Relaxed structures from a DFT study of interstitial H near the interface of nitrided SiO2 on 4H-SiC(11-20)

They can include metastable forms and reference structures, such as a clean host or a free molecule. Learned potentials proposed many of the starting structures, and made any amorphous part.

A periodic cell (C68H5N12O60Si107, net moment 1 μB), relaxed in r2SCAN:
252
Lattice="10.6618 0 0 0 10.0772 0 0.2082 1.0451 27.3764" pbc="T T T"
Si 2.634 0.172 0.596
C 2.723 2.133 0.557
Si 0.948 2.884 0.633
Si 8.015 0.404 0.723
Si 9.951 5.388 0.681
Si 6.197 7.819 0.71
C 6.302 9.693 0.696
Si 6.268 2.857 0.779
N 0.876 4.647 0.848
Si 4.587 5.29 0.775
Si 0.933 7.844 0.77
N 1.003 9.608 0.844
N 7.854 2.155 0.902
N 6.212 4.61 0.892
N 4.622 7.042 0.9
N 10.007 7.139 0.894
C 0.04 2.131 2.127
C 8.932 4.671 2.12
C 7.203 7.175 2.149
C 3.617 9.663 2.123
Si 0.074 0.242 2.167
Si 5.374 0.267 2.196
C 5.346 2.15 2.24
Si 3.582 2.748 2.199
Si 8.91 2.781 2.172
C 3.581 4.646 2.215
Si 1.818 5.276 2.201
Si 7.163 5.288 2.195
C 1.872 7.157 2.217
Si 3.644 7.757 2.205
Si 8.977 7.803 2.178
C 8.96 9.704 2.151
Si 2.717 0.223 3.708
Si 8.067 0.252 3.731
C 2.692 2.122 3.722
C 8.062 2.155 3.745
Si 0.916 2.756 3.72
C 0.932 4.649 3.744
Si 9.819 5.288 3.725
C 9.827 7.189 3.746
Si 6.295 7.803 3.731
C 0.936 9.691 3.735
C 6.284 9.695 3.723
Si 6.269 2.771 3.76
C 6.283 4.665 3.755
Si 4.492 5.279 3.759
C 4.514 7.179 3.762
Si 0.954 7.798 3.753
Si 0.057 0.244 5.279
Si 5.391 0.244 5.269
C 0.047 2.138 5.271
C 5.378 2.139 5.283
Si 3.597 2.756 5.272
Si 8.936 2.767 5.286
C 3.601 4.646 5.286
C 8.936 4.656 5.27
Si 1.823 5.278 5.283
Si 7.161 5.288 5.287
C 1.838 7.176 5.285
C 7.172 7.182 5.272
Si 3.616 7.801 5.288
Si 8.946 7.805 5.285
C 3.611 9.69 5.259
C 8.942 9.694 5.272
C 2.713 2.138 6.815
C 8.045 2.143 6.824
Si 0.937 2.762 6.814
Si 6.267 2.766 6.82
C 0.938 4.651 6.82
C 6.271 4.655 6.822
Si 4.493 5.282 6.823
Si 9.826 5.287 6.816
C 4.5 7.179 6.824
C 9.831 7.18 6.82
Si 0.945 7.802 6.821
Si 6.277 7.805 6.811
C 0.943 9.691 6.822
C 6.274 9.693 6.807
Si 2.719 10.321 6.81
Si 8.051 10.324 6.814
C 5.377 2.141 8.349
C 7.167 7.181 8.343
Si 5.385 10.324 8.345
C 10.71 2.139 8.355
Si 3.601 2.764 8.359
Si 8.934 2.765 8.365
C 3.602 4.653 8.357
C 8.936 4.654 8.356
Si 1.826 5.285 8.357
Si 7.161 5.288 8.357
C 1.832 7.179 8.353
Si 3.608 7.805 8.361
Si 8.943 7.803 8.36
C 3.607 9.694 8.352
C 8.94 9.692 8.351
Si 10.715 10.322 8.368
C 2.709 2.14 9.906
C 8.039 2.144 9.904
Si 0.93 2.761 9.899
Si 6.263 2.768 9.883
C 0.935 4.65 9.894
C 6.269 4.653 9.891
Si 4.497 5.288 9.89
Si 9.819 5.289 9.898
C 4.505 7.183 9.896
C 9.827 7.181 9.899
Si 0.943 7.801 9.892
Si 6.282 7.804 9.88
C 0.946 9.69 9.916
C 6.276 9.694 9.876
Si 2.719 10.319 9.9
Si 8.058 10.327 9.891
C 10.706 2.138 11.44
C 5.38 2.155 11.414
Si 3.594 2.771 11.445
C 8.921 4.642 11.444
C 3.617 4.663 11.43
Si 1.833 5.277 11.42
Si 7.146 5.289 11.429
C 1.846 7.182 11.413
C 7.165 7.172 11.401
Si 3.631 7.805 11.442
C 3.604 9.7 11.444
C 8.951 9.713 11.42
Si 5.388 10.333 11.405
Si 8.916 2.746 11.459
Si 8.932 7.829 11.456
Si 10.716 10.319 11.463
Si 9.848 5.283 12.945
C 6.266 9.715 12.943
C 2.671 2.148 13.029
C 8.019 2.121 13.034
Si 0.9 2.729 13.001
Si 6.253 2.767 12.971
C 0.934 4.629 12.973
C 6.261 4.655 13.01
Si 4.483 5.302 12.986
C 4.56 7.181 13.002
C 9.912 7.154 12.957
Si 1.001 7.796 12.971
Si 6.354 7.822 12.965
Si 2.71 10.34 12.994
Si 8.065 10.254 12.996
C 0.952 9.686 13.075
N 2.015 7.114 14.245
Si 8.786 7.933 14.185
N 10.596 2.028 14.334
N 5.226 2.154 14.26
N 3.493 4.632 14.31
N 7.26 7.097 14.326
Si 1.89 5.38 14.393
N 9.028 9.656 14.392
Si 5.337 10.466 14.357
Si 8.991 2.749 14.52
Si 3.645 2.878 14.454
C 8.992 4.672 14.54
Si 7.214 5.353 14.47
Si 3.601 7.824 14.462
C 3.647 9.689 14.48
Si 10.625 10.354 14.566
H 3.129 10.039 15.383
O 6.341 10.118 15.573
O 0.913 5.174 15.726
O 9.602 7.14 15.742
H 8.423 2.279 15.803
O 6.468 4.848 15.82
Si 9.976 5.426 15.9
O 4.186 7.309 15.895
O 3.134 2.515 15.982
O 0.482 9.89 16.087
H 9.501 7.65 16.564
O 4.148 4.664 17.14
Si 6.399 9.996 17.148
Si 5.735 5.015 17.229
Si 3.334 3.295 17.401
O 9.525 5.115 17.418
Si 4.646 7.573 17.413
O 5.152 9.094 17.625
O 7.783 9.298 17.566
O 5.849 6.538 17.747
Si 0.557 9.969 17.716
O 6.438 1.379 17.793
O 1.896 3.55 18.071
O 0.368 1.421 18.163
O 6.396 3.976 18.27
O 1.969 9.436 18.291
O 4.22 2.461 18.486
O 3.433 7.321 18.454
O 10.077 9.088 18.501
Si 5.826 2.533 18.715
Si 0.946 2.651 19.02
Si 9.877 5.026 19.002
Si 8.531 9.269 18.998
O 0.438 6.048 19.314
Si 2.771 8.493 19.345
O 10.318 3.535 19.426
O 7.902 8.008 19.783
O 8.624 5.487 19.924
O 8.284 10.575 19.929
O 3.975 9.289 20.062
O 6.297 2.297 20.226
O 1.816 2.161 20.283
O 1.805 7.899 20.504
Si 0.672 6.786 20.747
Si 8.441 6.865 20.782
Si 7.219 1.186 20.959
O 9.912 7.41 21.228
Si 4.58 9.765 21.478
O 6.17 10.12 21.459
O 3.764 1.032 21.822
Si 2.366 1.824 21.752
O 1.04 5.7 21.893
O 7.471 6.633 22.04
O 8.072 1.954 22.104
O 1.194 0.956 22.469
O 4.309 8.578 22.541
O 2.664 3.156 22.627
O 9.697 4.1 22.629
O 7.017 4.216 22.921
Si 8.337 3.269 23.026
Si 0.187 5.142 23.161
Si 6.845 5.789 23.294
O 5.307 6.297 23.551
Si 4.944 7.873 23.847
O 10.176 6.352 23.963
O 6.398 8.522 24.055
Si 1.033 10.833 24.068
Si 2.327 3.384 24.195
O 1.214 4.537 24.239
O 10.142 10.716 24.428
O 1.919 9.577 24.52
O 8.591 2.782 24.555
O 7.694 5.972 24.669
O 1.656 2.052 24.815
O 8.891 8.252 25.037
O 7.568 10.519 24.998
O 3.612 3.743 25.084
Si 9.101 6.652 25.114
O 4.012 8.213 25.137
Si 8.901 1.329 25.187
Si 7.438 8.931 25.195
Si 2.856 9.167 25.774
Si 4.047 3.995 26.619
O 9.543 6.12 26.575
O 6.914 8.401 26.621
O 3.396 10.49 26.61
O 9.17 1.317 26.772
O 5.6 3.477 26.824
H 0.413 3.619 26.774
O 4.114 5.623 26.839
O 1.887 8.366 26.793
H 5.97 11.084 27.182

A periodic cell (C68H5N12O60Si107, charge -1), relaxed in r2SCAN:
252
Lattice="10.6618 0 0 0 10.0772 0 0.2082 1.0451 27.3764" pbc="T T T"
Si 2.639 0.179 0.602
C 2.726 2.141 0.563
Si 0.95 2.891 0.639
Si 8.017 0.414 0.73
Si 9.952 5.396 0.689
Si 6.197 7.827 0.715
C 6.304 9.701 0.702
Si 6.268 2.865 0.784
Si 4.589 5.297 0.779
Si 0.94 7.85 0.776
N 1.008 9.614 0.849
N 7.854 2.164 0.909
N 6.214 4.618 0.897
N 0.878 4.655 0.853
N 4.623 7.049 0.907
N 10.013 7.147 0.898
C 0.043 2.139 2.133
C 8.936 4.679 2.127
C 3.621 9.67 2.129
Si 0.079 0.25 2.173
Si 5.378 0.275 2.203
C 5.349 2.158 2.245
Si 3.584 2.756 2.206
Si 8.913 2.789 2.18
C 3.585 4.653 2.22
Si 1.821 5.284 2.207
Si 7.166 5.296 2.201
C 1.877 7.165 2.223
C 7.207 7.183 2.151
Si 3.648 7.764 2.213
Si 8.982 7.811 2.183
C 8.965 9.713 2.156
Si 2.722 0.231 3.716
Si 8.072 0.261 3.738
C 2.696 2.131 3.727
C 8.066 2.164 3.75
Si 0.92 2.764 3.727
C 0.937 4.657 3.748
Si 9.824 5.295 3.732
C 9.833 7.197 3.748
Si 6.301 7.811 3.737
C 0.941 9.699 3.739
C 6.289 9.704 3.728
Si 6.273 2.78 3.767
C 6.288 4.674 3.759
Si 4.497 5.287 3.767
C 4.52 7.188 3.766
Si 0.96 7.806 3.759
Si 0.064 0.253 5.287
Si 5.398 0.253 5.277
C 0.053 2.147 5.275
C 5.384 2.148 5.288
Si 3.603 2.764 5.281
Si 8.941 2.775 5.294
C 3.607 4.654 5.29
C 8.942 4.665 5.273
Si 1.829 5.286 5.29
Si 7.167 5.297 5.296
C 1.845 7.184 5.287
C 7.178 7.191 5.274
Si 3.624 7.81 5.296
Si 8.953 7.813 5.289
C 3.617 9.699 5.264
C 8.948 9.702 5.276
C 2.72 2.147 6.82
C 8.052 2.152 6.827
Si 0.943 2.771 6.823
Si 6.274 2.776 6.831
C 0.945 4.659 6.822
C 6.278 4.665 6.827
Si 4.5 5.29 6.833
Si 9.833 5.294 6.823
C 4.508 7.187 6.827
C 9.84 7.188 6.818
Si 0.954 7.81 6.826
Si 6.284 7.813 6.819
C 0.951 9.7 6.824
C 6.281 9.702 6.811
Si 2.726 10.331 6.82
Si 8.059 10.334 6.824
C 1.844 7.187 8.35
C 7.175 7.19 8.344
C 10.718 2.147 8.357
C 5.386 2.153 8.355
Si 3.61 2.775 8.372
Si 8.94 2.773 8.374
C 3.612 4.663 8.362
C 8.943 4.662 8.356
Si 1.835 5.291 8.366
Si 7.168 5.296 8.373
Si 3.62 7.813 8.371
Si 8.951 7.811 8.36
C 3.615 9.703 8.357
C 8.949 9.701 8.355
Si 0.063 10.332 8.376
Si 5.393 10.336 8.356
C 2.719 2.151 9.912
C 8.049 2.15 9.907
Si 0.939 2.77 9.908
Si 6.272 2.785 9.901
C 0.943 4.658 9.893
C 6.282 4.671 9.903
Si 4.508 5.294 9.908
Si 9.826 5.288 9.907
C 4.516 7.193 9.901
C 9.844 7.185 9.882
Si 0.96 7.808 9.893
Si 6.293 7.814 9.892
C 0.953 9.699 9.918
C 6.284 9.704 9.877
Si 2.73 10.332 9.913
Si 8.061 10.334 9.904
C 10.71 2.143 11.437
C 5.393 2.17 11.426
C 3.628 4.675 11.438
C 8.928 4.654 11.439
Si 1.843 5.281 11.433
C 1.856 7.189 11.405
C 7.183 7.197 11.408
Si 8.965 7.809 11.426
C 3.62 9.711 11.45
C 8.946 9.705 11.437
Si 5.408 10.348 11.416
Si 3.606 2.787 11.461
Si 8.924 2.765 11.468
Si 7.149 5.297 11.484
Si 3.64 7.811 11.454
Si 10.722 10.324 11.477
C 9.885 7.181 12.943
C 6.3 9.71 12.941
C 8.03 2.141 13.038
C 2.675 2.16 13.034
Si 0.901 2.741 13.009
Si 6.268 2.829 12.999
C 0.933 4.643 12.963
C 6.298 4.7 13.05
Si 4.524 5.298 13.017
Si 9.833 5.285 12.965
C 4.562 7.189 13.013
Si 0.99 7.796 12.963
Si 6.336 7.809 12.98
Si 8.075 10.319 13.01
Si 2.711 10.354 13
C 0.959 9.687 13.069
N 5.225 2.145 14.243
N 2.012 7.119 14.217
N 10.597 2.011 14.319
N 3.482 4.638 14.303
N 7.324 7.216 14.28
N 9.026 9.606 14.341
Si 1.881 5.382 14.404
Si 8.943 7.839 14.434
Si 5.351 10.47 14.354
Si 9.013 2.784 14.53
Si 3.657 2.895 14.468
C 9.038 4.648 14.537
Si 3.581 7.834 14.463
C 3.654 9.698 14.473
Si 10.609 10.345 14.555
Si 7.284 5.467 14.805
H 3.147 10.058 15.378
O 6.026 4.714 15.633
O 6.338 10.116 15.577
O 0.937 5.168 15.725
O 9.749 7.149 15.701
H 8.437 2.264 15.793
Si 9.977 5.514 15.906
O 4.117 7.326 15.909
O 3.148 2.523 15.993
O 0.445 9.915 16.086
H 7.78 5.933 16.177
Si 5.616 4.994 17.158
Si 6.385 9.985 17.151
O 4.01 4.705 17.253
Si 3.272 3.29 17.43
O 9.648 5.034 17.426
Si 4.615 7.567 17.418
O 5.14 9.081 17.627
O 7.771 9.312 17.578
O 5.798 6.507 17.702
Si 0.503 9.94 17.715
O 6.392 1.365 17.797
O 1.821 3.486 18.076
O 0.286 1.385 18.196
O 6.351 3.969 18.176
O 1.941 9.44 18.273
O 4.182 2.46 18.507
O 3.424 7.338 18.491
O 10.069 9.073 18.562
Si 5.795 2.547 18.685
Si 0.882 2.607 19.043
Si 9.905 5.009 19.002
Si 8.518 9.258 18.997
Si 2.741 8.521 19.343
O 0.474 6.013 19.363
O 10.297 3.519 19.509
O 7.872 8.02 19.812
O 8.635 5.494 19.903
O 8.268 10.576 19.927
O 3.931 9.346 20.064
O 6.305 2.344 20.198
O 1.79 2.116 20.29
O 1.788 7.931 20.52
Si 0.676 6.795 20.763
Si 8.44 6.859 20.765
Si 7.209 1.217 20.928
O 9.904 7.399 21.24
O 6.145 10.169 21.45
Si 4.563 9.795 21.472
Si 2.338 1.821 21.759
O 3.742 1.044 21.874
O 1.063 5.741 21.942
O 7.476 6.62 22.037
O 8.065 1.975 22.09
O 1.169 0.957 22.49
O 4.316 8.59 22.528
O 2.619 3.163 22.632
O 9.69 4.131 22.643
O 7.008 4.217 22.943
Si 8.336 3.279 23.018
Si 0.187 5.165 23.177
Si 6.846 5.796 23.291
O 5.31 6.31 23.553
Si 4.949 7.888 23.832
O 10.181 6.371 23.992
O 6.402 8.537 24.05
Si 1.024 10.833 24.084
Si 2.307 3.387 24.203
O 1.194 4.538 24.27
O 8.599 2.783 24.547
O 1.916 9.58 24.534
O 10.137 10.704 24.454
O 7.688 5.986 24.674
O 1.648 2.052 24.834
O 7.559 10.53 25.016
O 3.6 3.746 25.089
Si 9.093 6.663 25.126
O 4.021 8.228 25.131
O 8.886 8.264 25.059
Si 8.897 1.337 25.192
Si 7.431 8.941 25.199
Si 2.864 9.173 25.777
Si 4.045 4.001 26.62
O 9.53 6.128 26.59
O 6.898 8.408 26.621
O 3.402 10.497 26.616
O 9.169 1.334 26.779
O 5.599 3.485 26.829
H 0.415 3.627 26.781
O 4.115 5.63 26.843
O 1.902 8.37 26.802
H 5.973 11.093 27.188

A periodic cell (C68H5N12O60Si107, charge +1), relaxed in r2SCAN:
252
Lattice="10.6618 0 0 0 10.0772 0 0.2082 1.0451 27.3764" pbc="T T T"
Si 2.632 0.171 0.602
C 2.721 2.131 0.563
Si 0.946 2.881 0.636
Si 8.012 0.399 0.729
Si 9.947 5.386 0.679
Si 6.192 7.817 0.712
C 6.299 9.689 0.702
Si 6.266 2.853 0.782
N 0.872 4.644 0.85
Si 4.585 5.286 0.778
Si 0.929 7.842 0.773
N 7.852 2.15 0.907
N 6.21 4.606 0.896
N 4.619 7.038 0.906
N 10.004 7.136 0.898
N 1.002 9.606 0.851
C 0.039 2.127 2.133
C 8.931 4.667 2.121
C 3.615 9.659 2.129
Si 0.072 0.239 2.171
Si 5.373 0.263 2.201
C 5.346 2.146 2.245
Si 3.581 2.745 2.203
Si 8.91 2.776 2.175
C 3.579 4.641 2.219
Si 1.816 5.272 2.201
Si 7.162 5.284 2.196
C 1.87 7.153 2.22
C 7.2 7.171 2.152
Si 3.641 7.753 2.208
Si 8.975 7.798 2.18
C 8.959 9.7 2.158
Si 2.716 0.218 3.711
Si 8.066 0.247 3.735
C 2.692 2.117 3.728
Si 0.916 2.751 3.721
C 0.932 4.644 3.748
Si 9.819 5.282 3.724
C 9.827 7.183 3.75
Si 6.294 7.798 3.732
C 0.936 9.686 3.742
C 6.284 9.69 3.73
C 8.062 2.15 3.751
Si 6.269 2.766 3.762
C 6.282 4.66 3.759
Si 4.491 5.274 3.761
C 4.513 7.174 3.767
Si 0.954 7.793 3.754
Si 0.058 0.238 5.282
Si 5.392 0.238 5.272
C 0.048 2.132 5.277
C 5.379 2.133 5.291
Si 3.598 2.75 5.274
Si 8.937 2.76 5.288
C 3.602 4.639 5.291
C 8.936 4.65 5.274
Si 1.824 5.272 5.283
Si 7.162 5.282 5.288
C 1.838 7.169 5.29
C 7.172 7.176 5.277
Si 3.617 7.795 5.29
Si 8.946 7.799 5.284
C 3.612 9.684 5.267
C 8.943 9.687 5.281
C 2.715 2.131 6.823
C 8.046 2.135 6.831
Si 0.939 2.755 6.815
Si 6.269 2.759 6.822
C 0.94 4.643 6.825
C 6.272 4.648 6.828
Si 4.494 5.275 6.824
Si 9.828 5.278 6.814
C 4.501 7.171 6.831
C 9.834 7.172 6.823
Si 0.948 7.795 6.82
Si 6.278 7.797 6.812
C 0.945 9.683 6.83
C 6.275 9.685 6.816
Si 2.72 10.315 6.813
Si 8.053 10.318 6.819
C 7.169 7.172 8.35
Si 5.386 10.318 8.348
C 5.38 2.134 8.359
C 10.713 2.13 8.361
Si 3.604 2.756 8.362
Si 8.936 2.755 8.365
C 3.605 4.645 8.364
C 8.938 4.644 8.359
Si 1.829 5.275 8.356
Si 7.163 5.279 8.356
C 1.838 7.17 8.357
Si 3.613 7.796 8.363
Si 8.945 7.795 8.353
C 3.609 9.686 8.363
C 8.943 9.684 8.366
Si 10.719 10.314 8.369
C 2.712 2.132 9.915
C 8.043 2.131 9.915
Si 0.932 2.75 9.899
Si 6.266 2.76 9.888
C 0.938 4.639 9.899
C 6.273 4.648 9.899
Si 4.498 5.277 9.894
Si 9.824 5.27 9.894
C 4.51 7.174 9.908
C 9.839 7.167 9.89
Si 0.956 7.79 9.888
Si 6.286 7.797 9.881
C 0.946 9.68 9.926
C 6.278 9.684 9.886
Si 2.723 10.313 9.905
Si 8.055 10.315 9.901
C 5.383 2.143 11.427
C 10.704 2.125 11.444
C 8.924 4.635 11.447
C 3.62 4.653 11.438
Si 1.835 5.263 11.424
Si 7.151 5.281 11.431
C 1.851 7.17 11.417
C 7.178 7.178 11.419
Si 3.631 7.795 11.446
Si 8.965 7.793 11.417
Si 5.398 10.32 11.409
Si 8.921 2.742 11.458
Si 3.593 2.762 11.451
C 3.611 9.692 11.46
C 8.941 9.685 11.458
Si 10.718 10.306 11.47
Si 9.848 5.272 12.949
C 2.666 2.14 13.041
C 8.019 2.121 13.05
Si 0.892 2.719 13.005
Si 6.25 2.768 12.977
C 0.933 4.621 12.978
C 6.265 4.656 13.016
Si 4.48 5.285 12.995
C 4.554 7.168 13.023
C 9.897 7.161 12.951
Si 1.003 7.781 12.969
Si 6.317 7.789 12.97
C 6.293 9.687 12.963
Si 2.703 10.334 13
Si 8.067 10.295 13.016
C 0.948 9.67 13.081
N 2.014 7.104 14.249
N 10.576 1.999 14.328
N 5.223 2.14 14.264
N 3.492 4.624 14.32
N 7.324 7.133 14.279
Si 1.88 5.367 14.41
Si 8.945 7.789 14.407
N 8.998 9.566 14.401
Si 5.33 10.459 14.35
Si 8.994 2.764 14.535
Si 3.637 2.872 14.464
C 9.001 4.666 14.543
Si 7.243 5.369 14.453
Si 3.589 7.817 14.481
C 3.645 9.683 14.486
Si 10.609 10.329 14.553
H 3.132 10.046 15.387
O 6.316 10.128 15.607
O 0.915 5.16 15.734
H 8.421 2.271 15.811
O 6.475 4.914 15.806
O 9.622 7.116 15.76
Si 9.975 5.495 15.913
O 4.186 7.341 15.927
O 3.141 2.514 15.999
O 0.441 9.904 16.087
H 8.405 9.253 16.729
O 4.169 4.673 17.135
Si 5.755 5.021 17.222
Si 6.296 10.047 17.169
Si 3.336 3.317 17.408
O 9.526 5.05 17.405
Si 4.633 7.542 17.455
O 7.827 9.365 17.515
O 5.194 9.054 17.713
Si 0.589 10.001 17.705
O 5.854 6.533 17.778
O 6.444 1.36 17.885
O 0.415 1.454 18.142
O 1.914 3.591 18.093
O 6.425 3.966 18.242
O 1.987 9.429 18.26
O 4.228 2.477 18.49
O 3.426 7.313 18.495
O 10.085 9.165 18.519
Si 5.819 2.568 18.757
Si 0.963 2.68 19.034
Si 9.869 5.023 18.982
Si 8.594 9.287 19.085
O 0.415 6.065 19.301
O 10.328 3.545 19.449
Si 2.752 8.502 19.361
O 7.875 8.014 19.722
O 8.601 5.489 19.891
O 8.241 10.6 19.925
O 3.946 9.313 20.073
O 1.832 2.161 20.283
O 6.292 2.346 20.265
O 1.757 7.932 20.498
Si 0.636 6.802 20.733
Si 8.406 6.855 20.752
Si 7.191 1.216 20.998
O 9.865 7.442 21.181
Si 4.558 9.776 21.495
O 6.152 10.133 21.451
O 3.763 1.051 21.842
Si 2.36 1.838 21.766
O 1.004 5.727 21.882
O 7.431 6.641 22.002
O 8.073 1.96 22.123
O 1.186 0.967 22.47
O 4.297 8.579 22.54
O 2.651 3.176 22.629
O 9.693 4.111 22.643
O 7.014 4.227 22.912
Si 8.334 3.285 23.048
Si 0.179 5.163 23.168
Si 6.831 5.8 23.283
O 5.296 6.303 23.547
Si 4.934 7.878 23.852
O 10.168 6.38 23.956
O 6.389 8.53 24.05
Si 1.019 10.848 24.073
Si 2.318 3.403 24.201
O 1.219 4.57 24.238
O 10.125 10.73 24.42
O 1.909 9.595 24.525
O 8.578 2.795 24.573
O 7.692 5.99 24.646
O 1.633 2.074 24.813
O 8.88 8.269 25.041
O 7.552 10.53 24.998
O 3.608 3.744 25.089
Si 9.095 6.67 25.113
O 4 8.22 25.136
Si 8.889 1.334 25.195
Si 7.424 8.942 25.197
Si 2.845 9.175 25.776
Si 4.045 3.993 26.624
O 9.536 6.127 26.57
O 6.899 8.402 26.618
O 3.391 10.493 26.613
O 9.165 1.308 26.778
O 5.597 3.473 26.829
H 0.41 3.614 26.778
O 4.112 5.621 26.843
O 1.88 8.368 26.793
H 5.967 11.083 27.189
